MACE-MPA-0 (machine-learned potential) run on C54 titanium disilicide in Fddd, #70, +2% equibiaxial strain in (010), other strain components zero finished: energy relative to the unstrained structure = 13.05 meV atom⁻¹, mean in-plane stress (negative in compression) = 7.066 GPa
DFT-r2SCAN run on AcInSe2 in P21/m, #11 finished: formation energy = -1.62 eV/atom
PET-MAD-S 1.6 (machine-learned potential) run on AgInSe2O8 in C2/m, #12 (remark: without LO-TO splitting) finished: highest phonon wavenumber at q = 0 (without LO–TO splitting) = 943 cm⁻¹
DFT-HSE06 run on CdZn3SeTe3 in R3m, #160, pressurized to 8 GPa finished: theoretical lowest direct band-gap energy E_dir = 2.236 eV